First-principles data

Compound & Space group & Case & Method & Remark & E_form [eV/atom] \\
\hline
Cu2ZrS3 & P21/m & 2D sheet, 1 layer & DFT (LDA) & doubtful: it includes the strain energy of another functional's geometry & -0.91 \\
Mg3PdGa & Pmmn & - & DFT-PBEsol & - & -0.38 \\